With r2SCAN+SOC, we obtain for MgPd₄Zn₃ (P4/mmm) a near-Fermi-level density of states (DOS, window half-width ≈ 0.4 eV) of 0.249 states/eV per atom.
Calculations on Pt substituting for Ir (site 2 of 2) in MoIr2 (Pnma) (1 in 16) with HSE06 hybrid DFT yield a near-Fermi-level density of states (DOS, window half-width ≈ 0.4 eV) of 0.395 states/eV per atom.
Calculations on a substitutional vanadium impurity at the Mn site in dimanganese boride (I4/mcm) (1 of 16 replaced) with r2SCAN meta-GGA yield a near-Fermi-level density of states (DOS, window half-width ≈ 0.4 eV) of 0.906 states/eV per atom.
With r2SCAN+SOC, we obtain for MnP-type platinum silicide a near-Fermi-level density of states (DOS, window half-width ≈ 0.4 eV) of 0.235 states/eV per atom.
With DFT-LDA, we obtain for a neutral C interstitial in B2 YIn (Pm-3m) (32-atom cell) a near-Fermi-level density of states (DOS, window half-width ≈ 0.4 eV) of 0.583 states/eV per atom.
Calculations on a substitutional O impurity at the C site (site 2 of 8) in TaNbC₂ (R3m) (12.5% O substitution) with BLYP yield a near-Fermi-level density of states (DOS, window half-width ≈ 0.4 eV) of 0.371 states/eV per atom.
Calculations on La₄SiAs₂Se (P2/m) with r2SCAN meta-GGA (remark: doubtful: the average over energy may be far from the value at the Fermi level itself, and can even change the other way) yield a near-Fermi-level density of states (DOS, window half-width ≈ 0.4 eV) of 0.257 states/eV per atom.
With r2SCAN meta-GGA, we obtain for C14 Laves phase ScRe₂ a near-Fermi-level density of states (DOS, window half-width ≈ 0.4 eV) of 0.646 states/eV per atom.
With MS-PBEl, we obtain for a substitutional Sn impurity at the In site in AuCuIn (I4mm) (20% Sn substitution) a near-Fermi-level density of states (DOS, window half-width ≈ 0.4 eV) of 0.304 states/eV per atom.
Calculations on a neutral Mg vacancy in Mg2Ni3Si (R-3m) (24-atom cell) with OFR2 yield a near-Fermi-level density of states (DOS, window half-width ≈ 0.4 eV) of 0.520 states/eV per atom.
Calculations on WMo3 (P4/mmm) with DFT (PBEsol) yield a near-Fermi-level density of states (DOS, window half-width ≈ 0.4 eV) of 0.630 states/eV per atom.
With HISS, we obtain for a substitutional Ni impurity at the Au site (4-fold site) in BaAu₃Ge (C2/m) (1 of 18 replaced) a near-Fermi-level density of states (DOS, window half-width ≈ 0.4 eV) of 0.310 states/eV per atom.
With HSEsol, we obtain for a substitutional In impurity at the Ge site (next to 1 C) in SnGe₄C (Cm) (6.25% In substitution) a near-Fermi-level density of states (DOS, window half-width ≈ 0.4 eV) of 0.094 states/eV per atom.
With rev-vdW-DF2, we obtain for Ta₅CdS₁₂ (P3) (far configuration) a near-Fermi-level density of states (DOS, window half-width ≈ 0.4 eV) of 0.354 states/eV per atom.
Calculations on a neutral Hf-site vacancy (site 1 of 2) in Hf₃MnN (Cmcm) (30-site supercell) with r2SCAN+rVV10 (remark: doubtful: the cells may be in different spin or electronic states, so their differences needn't come from the stated change) yield a near-Fermi-level density of states (DOS, window half-width ≈ 0.4 eV) of 0.704 states/eV per atom.
Calculations on a neutral Si-site vacancy (5-fold site) in La₂Pt₄SnSi₃ (P4̄m2) (30-site supercell) with DFT (PBEsol) yield a near-Fermi-level density of states (DOS, window half-width ≈ 0.4 eV) of 0.539 states/eV per atom.